With HSE06 on r2SCAN+rVV10 geometries, we obtain for a free-standing (110) slab of tetragonal (P42/nmc) HfO2 with 6 cation layers (indexed with a = 3.6 Å, b = 3.6 Å, c = 5.2 Å, coverage of 1 NH3 per 26 Å² on each surface) (remark: not checked against measurements; it may have no barrier to the lower form; the bare film was held to its symmetry; only metastable) a total-energy change on adsorption per NH3 added to the pristine slab (negative if stabilizing) of -1.061 eV.

With DD-RSH-CAM, we obtain for the point defect Pd_i in cadmoselite (CdSe) (remark: a lower state may be missing; a further charge may be stable; a charge may not be stable; this method missed its lab check) a most positive stable charge state of 2 e.

With B3LYP-D4/C-PCM, we obtain for the aqueous cleavage of the Si-O bond of Si(OSiH3)3-OH (a cluster model of SiO2) by water (helped by NH3) (3 further explicit waters, etchant at 1 mol/L, associative path) (remark: this method missed its lab check) a Gibbs free energy at 25 °C of the upper point relative to the lower point (points taken from the ωB97M-V barrier) of 66.8 kJ mol⁻¹.

With ωB97M-V//ωB97X-D3(BJ), we obtain for the gas-phase dissociation BMe2(SMe)⁺ → BMe2 + SMe⁺ (rearranged) (remark: not checked against measurements) a dissociation energy (T = 0 K) of 3.50 eV.

With r2SCAN+rVV10, we obtain for the reaction (O)2Sn(NMe2)2* + H2O → (O)2Sn(NMe2)(OH)* + HNMe2 (co-reactant's ligand exchange; following O-H* + Sn(NMe2)4 → O-Sn(NMe2)3* + HNMe2 and then O-H* + O-Sn(NMe2)3* → (O)2Sn(NMe2)2* + HNMe2; the grafted Sn is bonded to two O of the surface) on OH-terminated amorphous SiO2 (4.1 OH nm⁻²) (in-plane supercell area of 1.45 nm²) (remark: one patch of a glass that a learned potential made; charges from the smooth valence density) a transition-state Bader charge of the reacting tin atom of 2.31 e and a transition-state Bader charge of the reacting nitrogen atom of -1.21 e.

With PBEsol + non-self-consistent spin-orbit coupling on rescaled r2SCAN geometries, we obtain for a freestanding nanowire (growth direction [100], diameter 0.96 nm) of OsAl in Pm-3m, #221 (16 atoms/cell, cell formula Al8Os8, 300 K, I ∥ wire axis) (remark: not checked against measurements; partly reconstructed from the ideal cut) a Sharvin conductance at a Fermi-level offset of -0.2 eV of 6.17 G₀, a Sharvin conductance at a Fermi-level offset of -0.1 eV of 6.56 G₀, a Sharvin conductance at a Fermi-level offset of +0.1 eV of 7.53 G₀ and a Sharvin conductance at a Fermi-level offset of +0.2 eV of 7.28 G₀.

With hybrid DFT (HSE06), we obtain for the (C_Si + C_i) complex in 4H-SiC (4H polytype, charge +1, spin 1/2, on the quasi-cubic site of Si, about Cs symmetry, nucleus: C with 3 C at 1.40 to 1.47 Å, part of the defect, 1.4 Å from the atom with the most spin) a smallest-magnitude principal component of the carbon-13 HFC tensor of -20.2 MHz, a principal ¹³C hyperfine coupling constant of intermediate magnitude of -21.2 MHz, an A(¹³C) principal value (largest in magnitude) of -25.0 MHz and a core contribution to A_iso(¹³C) of 2.39 MHz.

With r2SCAN with HSE06 band edges, we obtain for a substitutional vanadium impurity at the Cd site in zinc-blende CdS in F-43m, #216 (remark: this method missed its lab check) a lower limit of the stable charge states of 0.00 e.

Calculations on Ru(C6H6)(chd) adsorbed on Ru(10-15) precovered with 5.9 NH per nm² (1.69 nm² cell, chd: 1,3-cyclohexadiene) with RPBE//rev-vdW-DF2 (remark: the same calculation in rev-vdW-DF2 missed its lab check on clean surfaces; the layer rearranges into a higher form than its reference, and a lower one may exist; the search may have missed a lower arrangement of the layer) yield an Ead (negative = bound) of 0.64 eV.

Calculations on a free-standing (110) film of 8 cation layers cut from monoclinic (P21/c) Hf0.5Zr0.5O2 (Hf and Zr in alternate planes, with 3 NH3 taken up on each face per 38 Å² cell) with r2SCAN+rVV10 (remark: not checked against measurements; some molecules are loosely bound and turn easily; sensitive to the arrangement of H) yield a mean nearest-neighbor cation–anion distance in cation layer 1 from the face with higher E_vac of 2.124 Å, a mean nearest-neighbor cation–anion distance in cation layer 2 from the face with higher E_vac of 2.147 Å, a mean nearest-neighbor cation–anion distance in cation layer 3 from the face with higher E_vac of 2.132 Å, a mean nearest-neighbor cation–anion distance in cation layer 4 from the face with higher E_vac of 2.135 Å, a mean nearest-neighbor cation–anion distance in cation layer 5 from the face with higher E_vac of 2.135 Å and a mean nearest-neighbor cation–anion distance in cation layer 6 from the face with higher E_vac of 2.131 Å.

Calculations on Os on Ga's site in InGaZnO4 in P2/m (Ga and Zn ordered in rows, charge 0, spin 3/2, about Cs symmetry, nucleus: O with 2 Ga at 1.87 to 2.14 Å and 2 Zn at 1.98 Å, 3.63 Å from the atom with the most spin) with hybrid DFT (HSE06) yield a smallest-magnitude principal value of the ¹⁷O hyperfine tensor of -5.76 MHz, an intermediate-magnitude principal value of the ¹⁷O hyperfine tensor of -5.80 MHz, a ¹⁷O A-tensor eigenvalue of largest magnitude of -8.24 MHz and a core-polarization contribution to the ¹⁷O isotropic hyperfine coupling constant of 0.43 MHz.

Calculations on a C atom (in C2H4O; bonded to H, O and C, and to O of the surface) of reacted MeCHO (turned into C2H5O2 (with OH from the slab, on Ti)) on OH-terminated anatase TiO2(001) (4.7 terminal OH nm⁻²) (coverage 0.78 × 10¹⁴ cm⁻²) with r2SCAN on r2SCAN+rVV10 geometries (remark: the real surface's full reconstruction is left out; other products may be lower) yield a Bader atomic charge q(C) in the electronic ground state of 1.04 e, a Bader charge on C in the core-hole state, including the charge of the hole of -0.07 e and an adsorbate Bader electron gain in the core-hole state (overstates charge transfer) of 0.72.

Calculations on a Zn atom (neighbours O at 1.92, 1.95 and 1.96 Å; H at 1.57 Å; nearest metal Zn at 2.93 Å; 1.57 Å from the defect) at interstitial H (charge -1; as H on metal; nearest metals Zn at 1.6 Å, Zn at 1.7 Å, Zn at 2.8 Å, Zn at 3.1 Å and Zn at 3.2 Å) in a-Ga-Zn-O (cation ratio Ga:Zn = 1:5) with HSE06 on r2SCAN geometries (remark: such values missed their lab check; a learned potential made the glass; usually not the lowest form at this charge; includes a lasting rearrangement of the glass) yield a QCC C_Q for Zn-67 of -15.0 MHz and an electric field gradient asymmetry parameter of 0.37.

Calculations on S on O's site next to a vacancy of Ga in beta-Ga2O3 in C2/m (charge 0, spin 1/2, on the Ga site with 4 O at a mean 1.84 Å and the O site with 3 Ga at a mean 1.87 Å, about C1 symmetry, nucleus: O with 1 S at 1.60 Å and 1 Ga at 2.02 Å, 1.6 Å from the atom with the most spin) with hybrid DFT (HSE06) (remark: a lower, rearranged state exists) yield a Fermi contact hyperfine coupling a_iso of ¹⁷O of -21.8 MHz, an anisotropic ¹⁷O hyperfine coupling constant b (A∥ = a + 2b) of -21.2 MHz, a ¹⁷O quadrupolar coupling constant CQ of -10.3 MHz, an asymmetry parameter η of 0.36, a Voronoi spin population of the atom of 0.115 electrons and an integrated s spin density inside the atomic PAW sphere of 0.003 electrons.

Calculations on the reaction Ti(CH3CH(CH3)O)4* → Ti(CH3CH(CH3)O)3* + CH3CH(CH3)O* on Si-terminated C54-TiSi2(111) precovered with 7.7 CH3 per nm² (in-plane cell area 1.82 nm²) with optB88-vdW//rev-vdW-DF2 (remark: the same calculation in rev-vdW-DF2 missed its lab check on clean surfaces' barriers; the surface itself rearranges; the layer rearranges into a higher form than its reference, and a lower one may exist; a lower path, on which other bonds change too, may exist; it binds differently on the clean surface) yield a change in transition-state energy from the clean surface, with both energies relative to the gas of 2.38 eV.

Calculations on the etch step CH2F2(g) → CH2F (on 1 Ni and 1 O) + F (on 1 Ni) (CH2F2 breaking its C-F bond) on bare NiO(100) (1.38 nm² cell) with r2SCAN+rVV10 (remark: not checked against measurements; no Hubbard U) yield a pre-reaction adsorption energy, negative for a bound state of -0.51 eV and a reaction energy referenced to the separated reactants of -0.40 eV.